First-principles data

r2SCAN+rVV10 gives a surface Ru atom (bonded to O and 9 Ru, and to C of the adsorbate; 1.1 Å below the adsorbate-free surface's top heavy atom; one of 2 alike) beside reacted AlHMe2 (split into CH4Al (on O and Ru) and CH3 (on Ru)) on Ru(0001) with one hcp-bound O atom per four top-layer Ru atoms (2×2 periodicity) (θ = 0.99 nm⁻²) (remark: other products may be lower) a d(Ru–O) of 2.04 Å, a lower end of the Ru–Ru bond-length range of 2.56 Å, a longest Ru–Ru bond length of 2.87 Å and a surface–adsorbate Ru–C bond length of 2.26 Å.